Simulation summary

Task: estimate the ωB97M-V/SMD//B3LYP-D4 result for the aqueous oxidation of the Si-H bond of SiH2(SiH3)-H (a cluster model of silicon) by H2SO5 (3 further explicit waters, etchant at 1 mol/L, its parts already together, one-step oxidation) (remark: this method missed its lab check; the change with temperature is unreliable; B3LYP-D4 and ωB97M-V disagree, so the saddle may be misplaced; probably too high, as this functional overestimates saddles with a long O-O bond).
Answer: Gibbs energy barrier at 80 °C (largest rise from the reactants or any minimum reached first) 150.9 kJ/mol, log10 of the Eyring rate per bond in s⁻¹ (80 °C, 1 mol/L of preassociated etchant) -9.4, Gibbs energy barrier at 130 °C (largest rise from the reactants or any minimum reached first) 157.9 kJ/mol and log10 of the Eyring rate per bond in s⁻¹ (130 °C, 1 mol/L of preassociated etchant) -7.5

Task: estimate the ωB97M-V/SMD//B3LYP-D4 result for Si(OH)$_3$-OH + H2O (HF-assisted) in water, Si-O bond cleavage (3 additional explicit H₂O, etchant at 1 mol L⁻¹, associative reaction path) (remark: this method missed its lab check; the change with temperature is unreliable).
Answer: Gibbs energy barrier at 80 °C (largest rise from the reactants or any minimum reached first) 94.8 kJ/mol and log10 of the Eyring rate per bond in s⁻¹ (80 °C, 1 mol/L of etchant) -1.2

Task: estimate the ωB97M-V/SMD//B3LYP-D4 result for the aqueous cleavage of the Y-O bond of YCl2(H2O)-OY(OH)2(H2O) (a cluster model of Y2O3) by HCl (3 further explicit waters, etchant at 1 mol/L, its parts already together, a path on which the metal first binds the new group) (remark: this method missed its lab check; the change with temperature is unreliable; the metal has fewer neighbors than in many solids, so may react far more easily than its film; the metal may hold too few waters; ωB97M-V's barriers on metals are below measured ones; forms with a further bridge, which can be much lower, were left out).
Answer: Gibbs energy barrier at 80 °C (largest rise from the reactants or any minimum reached first) 51.2 kJ/mol and log10 of the Eyring rate per bond in s⁻¹ (80 °C, 1 mol/L of preassociated etchant) 5.3

Task: estimate the ωB97M-V/SMD//B3LYP-D4 result for the Ge-O bond cleavage of Ge(OH)$_3$-OH by aqueous OH⁻ (3 additional explicit H₂O, etchant at 1 mol L⁻¹, associative reaction path) (remark: this method missed its lab check; the change with temperature is unreliable).
Answer: Gibbs energy barrier at 80 °C (largest rise from the reactants or any minimum reached first) 43.5 kJ/mol and log10 of the Eyring rate per bond in s⁻¹ (80 °C, 1 mol/L of etchant) 6.4

Task: estimate the ωB97M-V/SMD//B3LYP-D4 result for the aqueous cleavage of the Si-Si bond of SiH(OSiH3)2-SiH3 (a cluster model of silicon's native oxide) by acid hydrolysis with H3O⁺ (direct mechanism with no adduct intermediate, 3 additional explicit waters, etchant concentration 1 mol/L) (remark: this method missed its lab check; the change with temperature is unreliable; probably too high, as the hydronium must stay beside the bond).
Answer: Gibbs energy barrier at 80 °C (largest rise from the reactants or any minimum reached first) 170.7 kJ/mol, log10 of the Eyring rate per bond in s⁻¹ (80 °C, 1 mol/L of etchant) -12.4, Gibbs energy barrier at 160 °C (largest rise from the reactants or any minimum reached first) 187.7 kJ/mol and log10 of the Eyring rate per bond in s⁻¹ (160 °C, 1 mol/L of etchant) -9.7

Task: estimate the ωB97M-V/SMD//B3LYP-D4 result for Si–C bond cleavage by HF in the low-k organosilicate cluster model Si(OH)$_3$-CH$_3$ in aqueous solution (no added explicit waters, c(etchant) = 1 mol dm⁻³, via an associative pathway) (remark: this method missed its lab check; the change with temperature is unreliable).
Answer: Gibbs energy barrier at 80 °C (largest rise from the reactants or any minimum reached first) 165.1 kJ/mol and log10 of the Eyring rate per bond in s⁻¹ (80 °C, 1 mol/L of etchant) -11.6

Q: What does ωB97M-V/SMD//B3LYP-D4 give for Si-O bond scission in SiF$_3$-OTi(OH)$_3$ (Ti silicate cluster model) by aqueous F⁻ (3 additional explicit H₂O, etchant at 1 mol L⁻¹, associative reaction path) (remark: this method missed its lab check; the change with temperature is unreliable; the metal has fewer neighbors than in many solids, so may react far more easily than its film; the metal may hold too few waters; forms with a further bridge, which can be much lower, were left out)?
A: The Gibbs energy barrier at 80 °C (largest rise from the reactants or any minimum reached first) is 43.1 kJ/mol and the log10 of the Eyring rate per bond in s⁻¹ (80 °C, 1 mol/L of etchant) is 6.5.

Task: estimate the ωB97M-V/SMD//B3LYP-D4 result for HF$_2$⁻ attack on cluster-modeled low-k organosilicate (Si(CH$_3$)F$_2$-OSiH$_3$) in water with Si-O bond rupture (3 additional explicit H₂O, etchant at 1 mol L⁻¹, associative reaction path) (remark: this method missed its lab check; the change with temperature is unreliable; the vibrations don't confirm a saddle).
Answer: Gibbs energy barrier at 80 °C (largest rise from the reactants or any minimum reached first) 59.1 kJ/mol and log10 of the Eyring rate per bond in s⁻¹ (80 °C, 1 mol/L of etchant) 4.1

Q: What does ωB97M-V/SMD//B3LYP-D4 give for the aqueous cleavage of the Si-H bond of SiH3-H by F⁻ with NH4⁺ (with 3 extra water molecules treated explicitly, 1 mol L⁻¹ preassembled etchant, via an associative pathway) (remark: this method missed its lab check; the change with temperature is unreliable)?
A: The Gibbs energy barrier at 80 °C (largest rise from the reactants or any minimum reached first) is 94.2 kJ/mol and the log10 of the Eyring rate per bond in s⁻¹ (80 °C, 1 mol/L of preassociated etchant) is -1.1.

Q: What does ωB97M-V/SMD//B3LYP-D4 give for the aqueous cleavage of the Si-O bond of SiF-O at a bridgehead of the cage Si(OSiH2O)3SiH (a cluster model of SiO2) by F⁻ (3 further explicit waters, etchant at 1 mol/L, associative path) (remark: this method missed its lab check; the change with temperature is unreliable)?
A: The Gibbs energy barrier at 80 °C (largest rise from the reactants or any minimum reached first) is 60.5 kJ/mol and the log10 of the Eyring rate per bond in s⁻¹ (80 °C, 1 mol/L of etchant) is 3.9.

Q: What does ωB97M-V/SMD//B3LYP-D4 give for the aqueous cleavage of the Si-N bond of Si(SiH3)(NH2)2-NHSiH3 (a cluster model of silicon-rich nitride) by water (helped by H3PO4) (3 additional explicit H₂O, etchant at 1 mol L⁻¹, associative reaction path) (remark: this method missed its lab check; the change with temperature is unreliable; probably overstates the barrier, as another protonated group would leave first; another of the molecules may react from a side branch more easily; ωB97M-V's Si-N barriers are far below those from measured etch rates)?
A: The Gibbs energy barrier at 80 °C (largest rise from the reactants or any minimum reached first) is 48.3 kJ/mol, the log10 of the Eyring rate per bond in s⁻¹ (80 °C, 1 mol/L of etchant) is 5.7, the Gibbs energy barrier at 160 °C (largest rise from the reactants or any minimum reached first) is 52.9 kJ/mol and the log10 of the Eyring rate per bond in s⁻¹ (160 °C, 1 mol/L of etchant) is 6.6.

Task: estimate the ωB97M-V/SMD//B3LYP-D4 result for the aqueous cleavage of the Hf-O bond of Hf(OH)3-OY(OH)2(H2O) (a cluster model of doped or mixed HfO2) by F⁻ (3 additional explicit waters, etchant concentration 1 mol/L, via initial coordination of the entering group to the metal) (remark: this method missed its lab check; the change with temperature is unreliable; the metal has fewer neighbors than in many solids, so may react far more easily than its film; the metal may hold too few waters; ωB97M-V's barriers on metals are below measured ones; forms with a further bridge, which can be much lower, were left out).
Answer: Gibbs energy barrier at 80 °C (largest rise from the reactants or any minimum reached first) 51.9 kJ/mol and log10 of the Eyring rate per bond in s⁻¹ (80 °C, 1 mol/L of etchant) 5.2

Task: estimate the ωB97M-V/SMD//B3LYP-D4 result for the aqueous cleavage of the Si-N bond of Si(NH2)2(OH)-NHSiH3 (a cluster model of silicon nitride) by HF (2 further explicit waters, etchant at 1 mol/L, associative path) (remark: this method missed its lab check; the change with temperature is unreliable; probably overstates the barrier, as another protonated group would leave first; a deeper minimum may come first, from which it would be higher; ωB97M-V's Si-N barriers are far below those from measured etch rates).
Answer: Gibbs energy barrier at 80 °C (largest rise from the reactants or any minimum reached first) 51.3 kJ/mol and log10 of the Eyring rate per bond in s⁻¹ (80 °C, 1 mol/L of etchant) 5.3

Q: What does ωB97M-V/SMD//B3LYP-D4 give for the wet chemical oxidation of the Al-As bond in AlAs (cluster model Al(OH)$_2$(H$_2$O)-AsH$_2$) by aqueous H$_2$O$_2$ (stepwise oxidation mechanism, 3 additional explicit waters, etchant concentration 1 mol/L) (remark: this method missed its lab check; the change with temperature is unreliable; the metal has fewer neighbors than in many solids, so may react far more easily than its film; the metal may hold too few waters; ωB97M-V's barriers on metals are below measured ones)?
A: The Gibbs energy barrier at 80 °C (largest rise from the reactants or any minimum reached first) is 63.6 kJ/mol and the log10 of the Eyring rate per bond in s⁻¹ (80 °C, 1 mol/L of etchant) is 3.5.

Task: estimate the ωB97M-V/SMD//B3LYP-D4 result for the B-O bond-breaking step in the etching of borosilicate glass by aqueous F⁻ (cluster model B(OH)$_2$-OSi(OH)$_3$) (1 explicit waters beyond the reactants, c(etchant) = 1 mol/L, associative) (remark: this method missed its lab check; the change with temperature is unreliable; with so few waters the barrier may be far off).
Answer: Gibbs energy barrier at 80 °C (largest rise from the reactants or any minimum reached first) 76.7 kJ/mol and log10 of the Eyring rate per bond in s⁻¹ (80 °C, 1 mol/L of etchant) 1.5

Q: What does ωB97M-V/SMD//B3LYP-D4 give for NH$_3$-mediated hydrolytic rupture of the Si-H bond in Si(OSiH$_3$)$_2$(SiH$_3$)-H (aq), a cluster model of the native oxide on Si (3 additional explicit H₂O, etchant at 1 mol L⁻¹, associative reaction path) (remark: this method missed its lab check; the change with temperature is unreliable)?
A: The Gibbs energy barrier at 80 °C (largest rise from the reactants or any minimum reached first) is 75.5 kJ/mol and the log10 of the Eyring rate per bond in s⁻¹ (80 °C, 1 mol/L of etchant) is 1.7.